Calculated properties

[G0W0@ωB97X-D3(BJ)//ωB97X-D3(BJ)] gaseous AsH(OiPr)2, name: diisopropoxyarsine (remark: not checked against measurements): BE of occupied level 18 (levels counted from the highest, degeneracies grouped) = 20.4 eV, BE of occupied level 19 (levels counted from the highest, degeneracies grouped) = 22.5 eV, BE of occupied level 20 (levels counted from the highest, degeneracies grouped) = 24.6 eV, BE of occupied level 21 (levels counted from the highest, degeneracies grouped) = 30.3 eV, BE of occupied level 22 (levels counted from the highest, degeneracies grouped) = 31.0 eV